Simulation summary

We ran GGA-PBEsol on Ba6InGaO10 (space group I-42m) (-1.5% biaxial strain in the (001) plane) (remark: without LO-TO splitting) and found that its highest phonon wavenumber at q = 0 (without LO–TO splitting) is 620 cm-1.
We ran SevenNet-0 (machine-learned potential) on hafnium titanium nitride (HfTiN$_2$) (space group I4$_1$/amd) (remark: without LO-TO splitting) and found that its highest phonon wavenumber at q = 0 (without LO–TO splitting) is 456 cm-1.
We ran r²SCAN on strontium tin oxide (SrSnO$_2$) (space group Pmmn) (remark: without LO-TO splitting) and found that its highest phonon wavenumber at q = 0 (without LO–TO splitting) is 688 cm-1.
We ran HSE on La2GaAl2Ge (space group P-6m2) (+0.5% biaxial strain in the (0001) plane) (remark: without LO-TO splitting) and found that its highest phonon wavenumber at q = 0 (without LO–TO splitting) is 346 cm-1.
When YCdCu intermetallic (space group I4mm) is calculated with HSE (remark: without LO-TO splitting), the highest phonon wavenumber at q = 0 (without LO–TO splitting) is 154 cm-1.
We ran GGA-PBEsol on indium aluminum antimonide (In$_3$AlSb$_4$) (space group P$\bar{4}$m2) (remark: without LO-TO splitting) and found that its highest phonon wavenumber at q = 0 (without LO–TO splitting) is 301 cm-1.
We ran HISS on ScAgGa intermetallic (space group P$\bar{6}$m2) (remark: without LO-TO splitting) and found that its highest phonon wavenumber at q = 0 (without LO–TO splitting) is 217 cm-1.
We ran MACE-MPA-0 (machine-learned potential) on Cd2HgCu2S5 (space group R3m) (remark: without LO-TO splitting) and found that its highest phonon wavenumber at q = 0 (without LO–TO splitting) is 285 cm-1.